DFT results

Sc₄Cu₂GaAl (#166) by r2SCAN -> interband imaginary permittivity ε″ at 0.5 eV 69, interband imaginary permittivity ε″ at 0.75 eV 24, interband imaginary permittivity ε″ at 1 eV 12, interband imaginary permittivity ε″ at 1.25 eV 14, interband imaginary permittivity ε″ at 1.5 eV 19, interband imaginary permittivity ε″ at 2 eV 16